gaseous W(CO)3, name: tricarbonyltungsten / ωB97M-V without VV10//ωB97X-D3(BJ) / molecular dipole moment: 6.80 D
bare TiN(100), reaction [C6H5N]H* + MoF6 → [C6H5N]MoF5* + HF at a full inhibitor layer of aniline (bound by aniline → C6H6N* + ½ H2; 4.5 per nm²), less one molecule per cell,, 1.78 nm² cell / r²SCAN+rVV10 / reacting H-F distance at the transition state: 1.00 Å / reacting Mo-N distance at the transition state: 2.04 Å / reacting N-H distance at the transition state: 1.52 Å / reacting Mo-F distance at the transition state: 2.47 Å
gas-phase dissociative ionization e⁻ + Ni(CO)(CNMe) → Ni(CO)⁺ + CNMe + 2 e⁻, CNMe: methyl isocyanide / ωB97M-V//ωB97X-D3(BJ) (remark: not checked against measurements; unsure, as CCSD(T) disagrees) / minimum energy thermochemically required for the reaction at 0 K: 9.01 eV
Si2N2O (Cmc21), F on O's site next to F on O's site, charge 0, C1 symmetry, atom: the defect's F with the longer distance to its nearest Si, with 2 Si as neighbours / DFT-r2SCAN / largest principal self-force constant with all other atoms frozen: 15.0 eV/Å² / second-largest eigenvalue of the single-atom Hessian (all other atoms frozen): 5.31 eV/Å² / on-site force constant along the softest direction (all other atoms fixed): 3.89 eV/Å²
gas-phase dissociative ionization e⁻ + InH2(iPr) → InH(iPr)⁺ + H + 2 e⁻ / ωB97M-V//ωB97X-D3(BJ) (remark: not checked against measurements) / minimum energy thermochemically required for the reaction at 0 K: 9.05 eV
gaseous Ru(CO)3(NH3), name: amminetricarbonylruthenium / ωB97X-D3(BJ) / Ru Hirshfeld charge: 0.13 e / lowest net charge of one carbonyl ligand from Hirshfeld population analysis: -0.14 e / most positive carbonyl ligand charge (Hirshfeld): -0.11 e / net charge on the ammine ligand from Hirshfeld population analysis: 0.26 e
gaseous SnF4(py)⁺, doublet, in loosely held pieces, cation of: tetrafluoro(pyridine)tin / ωB97X-D3(BJ) / Sn Hirshfeld charge: 1.00 e / lowest Hirshfeld (stockholder) charge at any one fluorine centre: -0.25 e / max. Hirshfeld charge on one F atom: -0.22 e / Hirshfeld spin population on the Sn atom: 0.01 / lowest Hirshfeld spin population on a single F atom: 0.00 / highest Hirshfeld-partitioned spin population at a single F center: 0.01
NH₂-terminated α-cristobalite SiO₂(101) (4.9 NH₂/nm²), band of the N-C stretch of CH3 bonded to N (mixed with the N-C stretch of CH2 bonded to C and N; skeletal bend at Hf bonded to five N; the higher in wavenumber of 2 such; one mode per cell) at the reacting site after the step N-H* + Hf(NEtMe)4 → N-Hf(NEtMe)3* + HNEtMe, 1.6 nm² per periodic cell / r²SCAN+rVV10 (remark: not checked against measurements; one of several forms of this termination; the product may have lower forms) / out-of-plane IR intensity per cell: 5.8 km/mol
low-density amorphous InGaZnO₄ (4.75 g/cm³), Zn atom (bonded to 4 O; 3.56 Å from the defect) at interstitial H (charge -1; as H on metal; nearest metals Ga at 1.7 Å, In at 2.0 Å, In at 2.4 Å, In at 3.2 Å and Ga at 3.4 Å) / LAK on r²SCAN geometries (remark: such values missed their lab check; a learned potential made the glass; usually not the lowest form at this charge) / ⁶⁷Zn NMR quadrupolar coupling parameter C_Q: 22.3 MHz
dissociative electron attachment to gas-phase ZrF₃Cl yielding F⁻ and ZrF₂Cl / ωB97M-V//ωB97X-D3(BJ) (remark: not checked against measurements) / minimum energy thermochemically required for the reaction at 0 K: 3.29 eV
near-interface N_O in an a-HfO₂/a-InGaZn₄O₇ stack, within non-crystalline InGaZn₄O₇, 2.7 Å from interface no. 1 / TASK (remark: one site in one model; the glass itself may hold the carrier; includes a wider rearrangement of the stack; the same calculation in HSE06 missed its lab check) / E(+2/0) − EV, with EV of amorphous InGaZn₄O₇: 0.78 eV
Al(111) (clean surface), surface Al atom (bonded to 6 Al, and to F of the adsorbate; 0.4 Å above the adsorbate-free surface's top heavy atom) beside reacted CF2 (split into CF (on Al) and F (on Al)), coverage 0.91 × 10¹⁴ cm⁻² / r²SCAN+rVV10 (remark: other products may be lower) / shortest Al-Al bond distance: 2.81 Å / longest Al-Al bond distance: 2.88 Å / aluminum–fluorine bond distance to the adsorbate: 1.68 Å
β-trisilicon tetranitride, H in an interstitial position adjacent to a B dopant on a Si site (Hᵢ–B_{Si}), charge -1, spin 1/2, about C1 symmetry, nucleus: B with 4 N at 1.60 to 1.62 Å, part of the defect, 2.94 Å from the atom with the most spin / DFT-HSE06 (remark: this charge is never the stable one; in a test radical the isotropic part was over 25% off the all-electron value) / smallest-magnitude ¹¹B A-tensor principal component: -0.68 MHz / middle ¹¹B hyperfine tensor eigenvalue (ordered by magnitude): -1.16 MHz / largest-magnitude principal value of the ¹¹B hyperfine tensor: 1.67 MHz / core contribution to A_iso(¹¹B): 0.07 MHz
clean Si0.25Ge0.75(001)-2×1, reaction SiH3CH3(g) → SiH2CH3* + H* (dissociative adsorption) at the two atoms of one dimer (bare Si and bare Si), 2.51 nm² cell / rev-vdW-DF2//r²SCAN+rVV10 (remark: not checked against measurements; one random arrangement of the alloy) / adsorption energy before reaction (negative if bound): -0.45 eV / E_rxn (product vs. separated reactants): -1.98 eV
free-standing monolayer 2H-MoSe₂ with Mo replacing Se next to a vacancy of Se in the opposite Se plane / r²SCAN+rVV10 (remark: not checked against measurements) / formation energy when neutral (from bcc Mo and solid Se): 7.51 eV / neutral-state formation energy at the Mo-rich chemical potential limit: 5.46 eV / neutral-state formation energy at the Se-rich chemical potential limit: 9.55 eV
α-quartz germanium(IV) oxide (P3₁21, #152), Cr dopant on a Ge site (Cr_{Ge}) / r²SCAN with HSE06 band edges (remark: such peaks were too low in GaN; this method missed its lab check on levels) / PL peak position for radiative electron capture by the +1 charge state: 1.86 eV
reaction NH3* → NH2* + H* on Ru(0001) precovered with 1.9 chd per nm², 1.59 nm² cell, chd: 1,3-cyclohexadiene / rev-vdW-DF2 (remark: not checked against measurements) / surface reaction energy ΔE, each adsorbate in its own cell: -0.31 eV
TaSi2 (P6222), neutral Si vacancy / PBEsol on r²SCAN geometries (remark: not checked against measurements) / E_f (bulk Si reference): 2.31 eV
polar orthorhombic (Pca21) Hf₀.₅Zr₀.₅O₂ with Ca on 3.12% of the cation sites and compensating vacancies on 1.56% of the O sites, (001) layer under equibiaxial strain of -3%, one Zr₁₆Hf₁₅CaO₆₃ special quasi-random cell, domain-wall-free switching with interchange of spacer and polar sublayers / r²SCAN+rVV10 (remark: not checked against measurements) / barrier height for polarization switching: 62.9 meV per formula unit / energy of the switched state relative to the initial state, with the dopant sites unchanged: 26.5 meV per formula unit / c-axis spontaneous polarization, half the polarization change on switching: 58.2 μC cm⁻²
clean Si₀.₇₅Ge₀.₂₅(001)-(2×1), reaction BH3(g) → BH2* + H* (dissociative adsorption) at the two atoms of one dimer (bare Si and bare Si), in-plane supercell area 2.41 nm² / rev-vdW-DF2//r²SCAN+rVV10 (remark: r2SCAN+rVV10 missed its lab check on barriers; one random arrangement of the alloy) / forward reaction barrier from the adsorbed state: 0.09 eV / apparent barrier referenced to separated reactants: -1.85 eV / activation energy of the reverse reaction: 0.03 eV
corundum (aluminum(III) oxide), P dopant on an Al site (P_{Al}), charge -1, spin 1/2, about C3 symmetry, nucleus: P with 3 O at 1.88 to 1.90 Å, part of the defect and with the most spin / PBEsol on HSE06 geometries / net unpaired spin inside the atomic Voronoi polyhedron: 0.644 electrons
dissociative electron ionisation of an isolated C₂F₅CH₂OH molecule giving neutral CF₃CF₂CHOH, H⁺ and 2 outgoing electrons, parent molecule: 2,2,3,3,3-pentafluoro-1-propanol / B2GP-PLYP-D3(BJ)//ωB97X-D3(BJ) (remark: this method's mean absolute error is over its lab check's limit) / minimum energy thermochemically required for the reaction at 0 K: 17.52 eV
CH₂C(ads) → CH₂(ads) + C(ads) on Si-terminated NiSi₂(111) / harmonic transition-state theory on optB88-vdW//rev-vdW-DF2 (remark: the same calculation in rev-vdW-DF2 missed its lab check on barriers; the surface itself rearranges; a much lower path may exist) / log₁₀ of the forward rate constant kf (s⁻¹) at 200 °C: -12.7 / log₁₀ of the forward rate constant kf (s⁻¹) at 300 °C: -8.1 / log₁₀ of the forward rate constant kf (s⁻¹) at 400 °C: -4.9 / log10 of the backward rate constant in site⁻¹ s⁻¹ at 300 °C and unit coverages: 3.1
the gas-phase dissociative ionization e⁻ + Ag(N2) → Ag⁺ + N2 + 2 e⁻ / ωB97M-V//ωB97X-D3(BJ) (remark: not checked against measurements) / minimum energy thermochemically required for the reaction at 0 K: 7.26 eV